Simulation summary

* amorphous In-Ga-Zn oxide (In:Ga:Zn = 1:2:1), 21 O atoms (those within 4 Å of the defect) at an O vacancy with one H 3.3 Å away (charge -1; as H on metal; the missing O was bonded to 2 Ga and 1 Zn; the metals nearest to the vacant site are In at 1.5 Å, Ga at 1.8 Å, Zn at 2.1 Å, In at 3.2 Å and Ga at 3.3 Å): r²SCAN (remark: not checked against measurements; a learned potential made the glass; metals trap two of the electrons, and in HSE06 such forms are almost never as stable as charge +1; without the cell's charged background, about 0.2 eV higher per unit of positive charge) average initial-state O 1s core-level binding energy shift relative to the same atoms in the defect-free structure -0.20 eV
* In-Zn-O in the amorphous phase (In:Zn at. ratio 1:3), 10 non-hydroxyl O atoms (those within 4 Å of the defect) at interstitial H (charge +1; as a hydroxyl; nearest metals Zn at 2.3 Å, Zn at 2.5 Å, Zn at 2.5 Å, Zn at 2.5 Å and In at 2.6 Å): r²SCAN (remark: not checked against measurements; a learned potential made the glass; without the cell's charged background, about 0.2 eV higher per unit of positive charge) average initial-state O 1s core-level binding energy shift relative to the same atoms in the defect-free structure 0.17 eV
* amorphous oxide with a metal composition of In:Ga:Zn = 5:1:6, 14 O atoms (those within 4 Å of the defect) at an O vacancy holding one H (charge -1; as H on metal; the missing O was bonded to 1 In, 1 Ga and 2 Zn; nearest metals Ga at 1.5 Å, Zn at 1.9 Å, In at 2.0 Å, Zn at 2.7 Å and Zn at 2.8 Å): r²SCAN (remark: not checked against measurements; a learned potential made the glass; it may ionize in a larger cell; metals trap two of the electrons, and in HSE06 such forms are almost never as stable as charge +1; without the cell's charged background, about 0.2 eV higher per unit of positive charge) average initial-state O 1s core-level binding energy shift relative to the same atoms in the defect-free structure -0.03 eV
* amorphous oxide with a metal composition of In:Ga:Zn = 10:1:1, 13 non-hydroxyl O atoms (those within 4 Å of the defect) at interstitial H (charge -1; as a hydroxyl; nearest metals Ga at 2.5 Å, In at 2.7 Å, In at 2.9 Å, In at 2.9 Å and In at 2.9 Å): r²SCAN (remark: not checked against measurements; a learned potential made the glass; metals trap two of the electrons, and in HSE06 such forms are almost never as stable as charge +1; without the cell's charged background, about 0.2 eV higher per unit of positive charge) average initial-state O 1s core-level binding energy shift relative to the same atoms in the defect-free structure -0.02 eV